We ran ωB97M-V/SMD//B3LYP-D4 on the aqueous oxidation of the Ge-H bond of GeH(GeH3)2-H (a cluster model of germanium) by HOCl (3 further explicit waters, etchant at 1 mol/L, one-step oxidation) (remark: this method missed its lab check; B3LYP-D4 and ωB97M-V disagree, so the saddle may be misplaced; ωB97M-V's barriers for Ge and SiGe are far above those from measured etch rates) and found that its ΔG‡(25 °C, largest rise from reactants or any earlier minimum) is 125.8 kJ/mol, its log10 k (Eyring, per bond, k in s⁻¹, 25 °C, 1 M etchant) is -9.2 and its common logarithm of the per-bond second-order rate constant k<sub>2</sub> in L mol⁻¹ s⁻¹ (Eyring theory, 25 °C, infinite dilution) is -9.2. We ran DLPNO-CCSD(T)/CBS//B3LYP-D4 plus ωB97M-V/SMD solvation on the Ge–F cleavage reaction of Ge(OH)<sub>3</sub>-F with OH⁻ in water (with 3 extra explicit water molecules and 1 M etchant, via an associative route other than the lowest route identified) (remark: this method missed its lab check) and found that its ΔG‡(25 °C, largest rise from reactants or any earlier minimum) is 41.2 kJ/mol.